{"compound": "2H-tungsten(IV) selenide", "space_group": "P6₃/mmc", "system": "[11-20], [1-100] shear strain component = +2.4%", "method": "HISS", "theoretical E_g (direct) [eV]": 2.122, "experiment": "unstrained WSe2 (2H, P63/mmc): smallest direct gap = 1.71 eV (77 K, A exciton transition energy, exciton binding not added)"}
{"compound": "CdZnSnSe₄", "space_group": "I-4", "method": "HSE06", "ΔE_f [eV atom⁻¹]": -0.63}